compound & space group & theory & remark & elongation of the equilibrium shape & flatness of the equilibrium shape & share of the equilibrium shape on its main form of face [%] & mean surface energy of the equilibrium shape [J/m²] & formation energy of a 5 nm particle [eV per atom] & sphericity of the equilibrium shape \\
\hline
BiGd3O3 & C2/m, #12 & r2SCAN & - & 1.02 & 1.15 & 42 & 0.771 & -2.836 & 0.90 \\
ZnSr2TeO6 & C2/m, #12 & r2SCAN+rVV10 & - & 1.01 & 1.06 & 23 & 1.36 & -2.175 & 0.952 \\
InZnCa & Pnma, #62 & r2SCAN+rVV10 & - & 1.17 & 1.083 & 40 & 0.95 & -0.290 & 0.93 \\
NiAs-type TiAs & P63/mmc & r2SCAN+rVV10 & - & 1.12 & 1 & 29 & 1.60 & -0.854 & 0.96 \\
Nb5S8 & C2/m, #12 & r2SCAN+rVV10 & - & 1.03 & 5.46 & 73 & 0.52 & -1.184 & 0.58 \\
La2Pd6B & R-3m & r2SCAN & - & 1 & 1.16 & 42 & 1.102 & -0.605 & 0.92 \\
Cd3MgSr3 & C2/m, #12 & r2SCAN+rVV10 & - & 1.01 & 1.112 & 19 & 0.63 & -0.101 & 0.95 \\
fergusonite dysprosium niobate & - & r2SCAN & - & 1.08 & 1.37 & 30 & 1.09 & -3.375 & 0.91 \\
Ni5SiB & P4/mmm & r2SCAN & - & 1 & 1.04 & 30 & 2.383 & -0.160 & 0.96 \\
spinel magnesium scandium sulfide & - & r2SCAN & with most of the surface rearranged & 1 & 1 & 66 & 0.703 & -1.936 & 0.90 \\
GdB & Cmcm & r2SCAN+rVV10 & - & 1.07 & 1.63 & 29 & 1.35 & -0.225 & 0.91 \\
MnTi2 & I4/mmm, #139 & r2SCAN & - & 1 & 1.134 & 42 & 1.86 & 0.160 & 0.94 \\